| formula | system | theory | remark | result |
|---|---|---|---|---|
| slab model of the monoclinic ZrO2 (101) surface (P21/c, free-standing, 5 cation layers) | clean slab | r2SCAN+rVV10 | not checked against measurements | distance between cation planes 1 and 2, counting inward from the surface (average of top and bottom faces) 1.226 Å; distance between cation planes 2 and 3, counting inward from the surface (average of top and bottom faces) 1.966 Å |
| free-standing TiO2(001) thin film (rutile, P42/mnm, 12 cation layers) | clean slab | r2SCAN+rVV10 | not checked against measurements | distance between cation planes 1 and 2, counting inward from the surface (average of top and bottom faces) 0.825 Å; distance between cation planes 2 and 3, counting inward from the surface (average of top and bottom faces) 2.040 Å; distance between cation planes 3 and 4, counting inward from the surface (average of top and bottom faces) 1.078 Å; distance between cation planes 4 and 5, counting inward from the surface (average of top and bottom faces) 1.841 Å; distance between cation planes 5 and 6, counting inward from the surface (average of top and bottom faces) 1.169 Å; distance between cation planes 6 and 7, counting inward from the surface (average of top and bottom faces) 1.791 Å |
| vacuum-separated HfO2 (211) slab containing 2 cation planes and constructed from the antipolar orthorhombic structure (space group Pbca) | bare slab, Miller indices for a 10.0 × 5.2 × 5.0 Å cell | r2SCAN+rVV10 | not checked against measurements | distance between cation planes 1 and 2, counting inward from the surface (average of top and bottom faces) 2.947 Å |
| slab model of the orthorhombic Pca21 Hf0.5Zr0.5O2 (001) surface (free-standing, 3 cation layers) | polar axis c, Hf and Zr in alternate planes, 1×2 cell, with 1 × (O²⁻ added on the positive face and O²⁻ taken off on the negative face) per 53 Å² cell, faces named by its polarization as cut | r2SCAN+rVV10 | not checked against measurements; the film left that phase as it relaxed, and what it became depends on the search | cation layer 1–2 spacing (numbering from the +P face) 2.596 Å; cation layer 2–3 spacing (numbering from the +P face) 2.704 Å |
| freestanding corundum-type Ga2O3 (α phase, R-3c) nanosheet with (11-20) faces and a thickness of 6 cation layers | bare slab, Miller indices for a 5.0 × 5.0 × 13.4 Å cell | r2SCAN+rVV10 | not checked against measurements | distance between cation planes 1 and 2, counting inward from the surface (average of top and bottom faces) 2.580 Å; distance between cation planes 2 and 3, counting inward from the surface (average of top and bottom faces) 2.499 Å; distance between cation planes 3 and 4, counting inward from the surface (average of top and bottom faces) 2.499 Å |
| freestanding SnO2 thin film with (001) surfaces and 5 cation layers derived from the orthorhombic α-PbO2-type structure (Pbcn) | bare slab, Miller indices for a 4.7 × 5.7 × 5.2 Å cell | r2SCAN+rVV10 | not checked against measurements | distance between cation planes 1 and 2, counting inward from the surface (average of top and bottom faces) 2.631 Å; distance between cation planes 2 and 3, counting inward from the surface (average of top and bottom faces) 2.651 Å |
| freestanding (010)-oriented film of θ-phase Al2O3 (C2/m, 7 cation layers thick) | bare slab, Miller indices for a 11.8 × 2.9 × 5.6 Å cell | r2SCAN+rVV10 | not checked against measurements; it may have no barrier to the lower form; only metastable | distance between cation planes 1 and 2, counting inward from the surface (average of top and bottom faces) 1.547 Å; distance between cation planes 2 and 3, counting inward from the surface (average of top and bottom faces) 1.437 Å; distance between cation planes 3 and 4, counting inward from the surface (average of top and bottom faces) 1.462 Å |
| a free-standing (110) film of 5 cation layers cut from rock salt (Fm-3m) GaN | bare | r2SCAN+rVV10 | not checked against measurements; it may have no barrier to the lower form; only metastable | distance between cation planes 1 and 2, counting inward from the surface (average of top and bottom faces) 1.336 Å; distance between cation planes 2 and 3, counting inward from the surface (average of top and bottom faces) 1.569 Å |
| a free-standing (10-10) film of 6 cation layers cut from wurtzite (P63mc) ZnO | 2×1 cell, bare | r2SCAN+rVV10 | not checked against measurements | distance between cation planes 1 and 2, counting inward from the surface (average of top and bottom faces) 2.702 Å; distance between cation planes 2 and 3, counting inward from the surface (average of top and bottom faces) 2.784 Å; distance between cation planes 3 and 4, counting inward from the surface (average of top and bottom faces) 2.792 Å |